Calculated properties

Crystal; Space group; Case; Functional; Remark; Result
In3GaP3Sb; Pmm2; -; HSE06; -; theoretical minimum direct energy gap 0.520 eV
Al3AsGa2N4; R3m; -; SevenNet-l3i5 (machine-learned potential); doubtful: it relaxed to a cell whose proportions differ from the given one's by over 8%; heat of formation -0.81 eV per atom
AlGaSe3TeZn; P1; -; LDA; -; mean atomic volume 24.3 A^3/atom
Li4Sb2Sr; R-3m; sheared by +4.5% between the [1-100] and [0001] axes; HSE06; -; lowest zone-center optical phonon frequency (negative if imaginary) 65.18 cm-1